First-principles data

rSCAN run on cubic SrHfO3 (Pm-3m), at 6 GPa finished: mean electron mass = 0.47 electron masses
revTPSS run on LaScAl₂O₆ (P-3m1) finished: mean electron mass = 0.39 electron masses